Task: estimate the CCSD(T)//ωB97X-D3(BJ) result for the gas-phase dissociative ionization e⁻ + nPrCHO → CH3CH2CH2CO⁺ + H + 2 e⁻ (parent molecule: butanal).
Answer: thermochemical threshold at 0 K 10.39 eV

Q: What does PBE0-D3(BJ)//ωB97X-D3(BJ) give for the gas-phase dissociative electron attachment e⁻ + RhCp(C2Me2)(CO) → RhCp(C2Me2)⁻ + CO (C2Me2: 2-butyne) (remark: not checked against measurements)?
A: The thermochemical threshold at 0 K is 0.78 eV.

Task: estimate the ωB97M-V//ωB97X-D3(BJ) result for the gas-phase ion-pair formation e⁻ + SiH3(hmds) → SiH3⁻ + hmds⁺ (rearranged) + e⁻ (hmds: bis(trimethylsilyl)amido) (remark: not checked against measurements).
Answer: thermochemical threshold at 0 K 8.75 eV

Task: estimate the r²SCAN-D4//ωB97X-D3(BJ) result for dissociative electron capture by gaseous IrCl3(OH) to form the IrCl3⁻ anion and neutral OH (remark: not checked against measurements; a ground state's spin is unsure).
Answer: thermochemical threshold at 0 K -0.28 eV

Q: What does B2GP-PLYP-D3(BJ)//ωB97X-D3(BJ) give for ion-pair production in the gas phase (e + TaF2(NH2) → TaF2⁺ + NH2⁻ + e) (remark: not checked against measurements)?
A: The thermochemical threshold at 0 K is 11.96 eV.

Task: estimate the B2GP-PLYP-D3(BJ)//ωB97X-D3(BJ) result for the gas-phase ion-pair formation e⁻ + InMe2(dmae) → InMe(dmae)⁺ + CH3⁻ + e⁻ (dmae: 2-dimethylaminoethoxo) (remark: not checked against measurements).
Answer: thermochemical threshold at 0 K 8.17 eV

Q: What does ωB97M-V//ωB97X-D3(BJ) give for the polar dissociation of an isolated TaH2F2 molecule to TaH2F⁺ and F⁻ by electron impact (remark: not checked against measurements)?
A: The thermochemical threshold at 0 K is 11.23 eV.

Task: estimate the CCSD(T)//ωB97X-D3(BJ) result for the gas-phase ion-pair formation e⁻ + CF3CF=CH2 → CF3⁻ + CH2=CF⁺ + e⁻ (parent molecule: 2,3,3,3-tetrafluoropropene) (remark: not checked against measurements).
Answer: thermochemical threshold at 0 K 11.66 eV

Q: What does PBE0-D3(BJ)//ωB97X-D3(BJ) give for the gas-phase dissociative electron attachment e⁻ + IrCp(cod) → Ir(cod) + Cp⁻ (cod: 1,5-cyclooctadiene) (remark: not checked against measurements)?
A: The thermochemical threshold at 0 K is 3.19 eV.

Q: What does CCSD(T)//ωB97X-D3(BJ) give for the polar dissociation of an isolated ZnCl(O2CH) molecule to Zn(O2CH)⁺ and Cl⁻ by electron impact (remark: not checked against measurements)?
A: The thermochemical threshold at 0 K is 9.18 eV.

Q: What does B2GP-PLYP-D3(BJ)//ωB97X-D3(BJ) give for the dissociative (e,2e) reaction of gas-phase NiCl2(PH3) leading to neutral NiCl(PH3) and the Cl⁺ ion (remark: not checked against measurements; the double hybrid and the other functionals disagree)?
A: The thermochemical threshold at 0 K is 15.11 eV.

Task: estimate the ωB97M-V//ωB97X-D3(BJ) result for the gas-phase dissociative electron attachment e⁻ + TaCl3(OH) → TaCl2(OH)⁻ + Cl (remark: not checked against measurements).
Answer: thermochemical threshold at 0 K 3.33 eV

Task: estimate the PBE0-D3(BJ)//ωB97X-D3(BJ) result for ion-pair production in the gas phase (e + AlCl2(NCO) → AlCl2⁺ + NCO⁻ + e) (remark: not checked against measurements).
Answer: thermochemical threshold at 0 K 9.55 eV

Task: estimate the B2GP-PLYP-D3(BJ)//ωB97X-D3(BJ) result for the gas-phase dissociative electron attachment e⁻ + MoPhF5 → MoPhF4 + F⁻ (remark: not checked against measurements).
Answer: thermochemical threshold at 0 K -0.33 eV

Q: What does B2GP-PLYP-D3(BJ)//ωB97X-D3(BJ) give for the gas-phase ion-pair formation e⁻ + Fe(OH)(Me-amd) → Fe(OH)⁺ + Me-amd⁻ + e⁻ (Me-amd: N,N'-dimethylacetamidinato) (remark: not checked against measurements)?
A: The thermochemical threshold at 0 K is 10.03 eV.

Q: What does B2GP-PLYP-D3(BJ)//ωB97X-D3(BJ) give for the gas-phase DI channel e⁻ + MnF2 → 2e⁻ + MnF⁺ + F (remark: not checked against measurements)?
A: The thermochemical threshold at 0 K is 13.52 eV.